{"formula": "Nb2ScYO8", "sg": "P2", "xc": "r2SCAN+D3(BJ)", "formation energy [eV atom⁻¹]": -3.41}
{"formula": "ZnCoY2C", "sg": "P4/mmm", "xc": "hybrid DFT (HSE06)", "cell volume per atom [A^3/atom]": 17.8}